When trigonal Co2 Cu1 Nb3 [P-3m1, #164] is calculated with optB88-vdW, the density of states within about 0.2 eV of the Fermi level is 0.891 states/eV per atom. We ran DFT-HSE06 on MgV2O6 [C2/m] and found that its lowest optical phonon at the zone centre (negative if imaginary) is 85.36 cm⁻¹.